compound, space group, theory, N(E) within ~0.2 eV of EF [states/eV per atom], mean Fermi speed [10⁵ m/s]
TaBSn2, "P3m1, No. 156", LDA, 0.223, 3.040